Simulation summary

1. HfPt5P (P4/mmm, No. 123): DFT-r2SCAN magnetization M 0.00 Bohr magnetons per atom
2. LaAg4Ga2 (Cmmm, No. 65): DFT-r2SCAN magnetization M 0.00 Bohr magnetons per atom
3. InAs2Se6 (C2/c): r2SCAN+rVV10 magnetization M 0.00 Bohr magnetons per atom
4. Co2P2O7 (cobalt pyrophosphate) (P2_1/c, No. 14): r2SCAN+U magnetization M 0.00 Bohr magnetons per atom
5. LiRa3Ti5Ta3O21 (Cmc2_1, No. 36): DFT-r2SCAN magnetization M 0.00 Bohr magnetons per atom
6. Ba3FeRu2O9 (P6_3/mmc, No. 194): DFT-r2SCAN magnetization M 0.00 Bohr magnetons per atom
7. TiNb4C4 (C2/m, No. 12): DFT-r2SCAN magnetization M 0.00 Bohr magnetons per atom
8. ScIrSi (Pnma, No. 62): r2SCAN+rVV10 magnetization M 0.00 Bohr magnetons per atom